When B82-Zr2Al (P63/mmc) (r2SCAN structure) is calculated with PBEsol + Boltzmann transport with a constant mean free path (remark: not checked against measurements), the [ρ(B) − ρ(0)]/ρ(0) (orbital, B ⊥ J, mean of three axes, Bλ = 100 T nm) is 0.93 %, the [ρ(B) − ρ(0)]/ρ(0) (orbital, B ⊥ J, mean of three axes, Bλ = 1000 T nm) is 34 %, the longitudinal orbital MR (three-axis average, field × mean free path = 100 T nm) is 0.32 % and the longitudinal orbital MR (three-axis average, field × mean free path = 1000 T nm) is 9.1 %.